DFT results

| crystal | space group | case | functional | remark | result |
|---|---|---|---|---|---|
| La2AsTe | R3m | - | r2SCAN+D4 | - | D(E) averaged from about 0.4 eV below to about 0.4 eV above E_F 0.506 states/eV per atom |
| VSnS2Se2 | Cm | - | rVV10 | - | D(E) averaged from about 0.4 eV below to about 0.4 eV above E_F 0.556 states/eV per atom; DOS spin polarization near E_F 42.07 %; largest local spin magnetic moment μ_spin 0.798 Bohr magnetons |
| CoPt2 | P-62m | gold substituting for platinum (12-fold site), 1 out of 18 | HSEsol | - | D(E) averaged from about 0.4 eV below to about 0.4 eV above E_F 0.328 states/eV per atom; DOS spin polarization near E_F -23.44 %; total spin magnetic moment of the cell 25.33 Bohr magnetons; largest local spin magnetic moment μ_spin 2.471 Bohr magnetons |
| La4SnAsS2 | P2/m | - | HISS | - | D(E) averaged from about 0.4 eV below to about 0.4 eV above E_F 0.249 states/eV per atom |
| TiMo3S2Se6 | P3m1 | neutral sulfur vacancy (site 2 of 2), 48-atom host supercell | MS-PBEl | - | D(E) averaged from about 0.4 eV below to about 0.4 eV above E_F 0.159 states/eV per atom |
| Sc4BiTe3 | Cmmm | - | GAM | - | D(E) averaged from about 0.4 eV below to about 0.4 eV above E_F 0.721 states/eV per atom |
| Hf3Si2 | P4/mbm | neutral hafnium vacancy (6-fold site), 30-atom host supercell | HSE06 | - | D(E) averaged from about 0.4 eV below to about 0.4 eV above E_F 0.498 states/eV per atom |
| Ta2Al | I41/amd | - | rev-vdW-DF2 | - | D(E) averaged from about 0.4 eV below to about 0.4 eV above E_F 0.529 states/eV per atom |
| Mo2Sb3 | C2/m | bismuth substituting for antimony (site 3 of 3), 1 out of 18 | SOGGA | doubtful: the average over energy may be far from the value at the Fermi level itself, and can even change the other way | D(E) averaged from about 0.4 eV below to about 0.4 eV above E_F 0.500 states/eV per atom |
| HfZrO | P2/m | - | vdW-DF-cx | - | D(E) averaged from about 0.4 eV below to about 0.4 eV above E_F 0.318 states/eV per atom |
| FeNi6Ga | P4/mmm | - | SOGGA11 | - | D(E) averaged from about 0.4 eV below to about 0.4 eV above E_F 0.936 states/eV per atom; DOS spin polarization near E_F -26.07 %; largest local spin magnetic moment μ_spin 2.653 Bohr magnetons |
| SrAg6Sn2 | P4/mmm | neutral Sn vacancy, 36-atom cell | r2SCAN+SOC | - | D(E) averaged from about 0.4 eV below to about 0.4 eV above E_F 0.327 states/eV per atom |